We ran SG4 on CsYW2O8 [P-3m1] and found that its electron effective mass is 1.15 m0.
When TlMgBiBr6 [P312] is calculated with hybrid DFT (HSE06) (remark: doubtful), the electron effective mass is 0.97 m0.
When La2O2Te [P-3m1] is calculated with DFT (PBEsol), the electron effective mass is 0.70 m0.
We ran vdW-DF-cx on RbBrCl2 [R-3m] and found that its electron effective mass is 1.16 m0.
We ran hybrid DFT (HSE06) on Zn7Se3Te4 [R3m] and found that its electron effective mass is 0.14 m0.
We ran SG4 on Au2HgGeTeSSe2 [P1] (remark: doubtful) and found that its electron effective mass is 0.32 m0.
We ran DFT (PBEsol) on Na3AgCl3Br [Pm-3m] and found that its electron effective mass is 0.33 m0.
When Y2ZnGeO6 [R-3] is calculated with MS1, the electron effective mass is 0.48 m0.
We ran DFT (PBEsol) on K3HCl2 [P-3m1] and found that its electron effective mass is 0.47 m0.
When Li2BaSrAs2 [P-3m1] is calculated with WC, the electron effective mass is 0.43 m0.
We ran DFT (LDA) on KSrAs [F-43m] and found that its electron effective mass is 0.19 m0.
When Y3AgO6 [P2/m] is calculated with DFT (PBEsol), the electron effective mass is 1.19 m0.
We ran DFT (PBEsol) on Al5NP4 [I-4] (remark: doubtful) and found that its electron effective mass is 0.30 m0.
We ran AM05 on Na4BaAs2 [R-3m] and found that its electron effective mass is 0.08 m0.
We ran mBJ on KCuF2 [R-3m] and found that its electron effective mass is 1.66 m0.
We ran DFT (LDA) on LaCoH6 [R-3m] and found that its electron effective mass is 0.70 m0.